First-principles data

rev-vdW-DF2 predicts that rutile SnO2 (P42/mnm) (+1.5% shear strain between [110] and [001]) has a theoretical lowest direct bandgap of 1.111 eV. Measurements on unstrained SnO2 (tetragonal, P42/mnm) find a band gap of 3.6 eV.